compound & space group & system & theory & remark & E$_{surf}$ [J/m^2] \\
\hline
(100) VCo$_5$ surface & Cmmm & 8.7 Å film & DFT-LDA & doubtful: it includes the strain energy of another functional's geometry & 3.4 \\
scandium nickel borocarbide (ScNi$_2$B$_2$C) & I4/mmm & (100)-oriented surface, 6.7 Å film & SevenNet-0 (machine-learned potential) & - & 1.7 \\
(001) TiVSn surface & I4/mmm & 21.4 Å film & HSE06 hybrid DFT & doubtful: it includes the strain energy of another functional's geometry & 0.9 \\
(010) Ti$_2$AgAl$_3$ surface & Cmmm & 12.4 Å film & DFT-LDA & doubtful: it includes the strain energy of another functional's geometry & 2.1 \\
(100) Zr$_4$CoPt surface & I422 & 9.7 Å film & PET-OMat-S (machine-learned potential) & - & 1.6 \\
BaZrWN4 & P21/m & (110) surface, 8.0 Å film & r2SCAN meta-GGA & doubtful: the cells may differ in a second way, such as a distortion that only some of them made, so their differences needn't come from the stated change & 0.9 \\
(100) LaRhNiSi$_2$ surface & P4/nmm & 6.1 Å film & MACE-MPA-0 (machine-learned potential) & - & 1.3 \\
(110) NbRhCuIn surface & F-43m & 8.9 Å film & PET-OMat-S (machine-learned potential) & - & 1.5 \\
(110) ScIrBi surface & F-43m & 6.8 Å film & PET-OMAD-S (machine-learned potential) & - & 1.1 \\
IrNiSi & F-43m & (110) surface, 11.5 Å film & r2SCAN meta-GGA & - & 2.2 \\
(001) CaIn$_2$Ir$_4$Sn$_4$ surface & I-42m & 14.5 Å film & r2SCAN+SOC & doubtful: it includes the strain energy of another functional's geometry & 1.5 \\
HgZn2O3 & Fdd2 & (010) surface, 15.3 Å film & r2SCAN meta-GGA & - & 0.7 \\